Computed values

compound	system	functional	remark	d(Sr–Ge) for the 2 closest Ge neighboring Sr or its starting site [Å]	Sr–Ge distance (3rd to 4th nearest Ge among the neighbors of Sr and of its initial site) [Å]
zinc-blende GeSi	Sr substitutional on Si (SrSi), ordered structure, neutral defect, Sr relaxed off-site, resembling an interstitial–vacancy pair	DFT (r2SCAN)	rough, as its electronic state depends on the k-points	2.85	2.99